Calculated properties

According to r2SCAN+rVV10, LaMgBi2 [P4/nmm, #129] has a states at the Fermi level per eV per atom of its element (La 5d) of 0.65, a states at the Fermi level per eV per atom of its element (La 4f) of 0.092, a states at the Fermi level per eV per atom of its element (Bi 6s) of 0.021 and a states at the Fermi level per eV per atom of its element (Bi 6p) of 0.19.